Computed values

Compound	Symmetry	System	Functional	D(E) averaged from about 0.2 eV below to about 0.2 eV above EF [states/eV per atom]
(11-20) La2Y3 surface	R-3m, No. 166	d_slab = 5.4 Å	GGA-PBEsol	1.815